Calculated properties

optB86b-vdW run on Ti3Pt2Zn (Pmma, No. 51) (remark: doubtful) finished: largest local magnetic moment (spin contribution) = 0.002 μB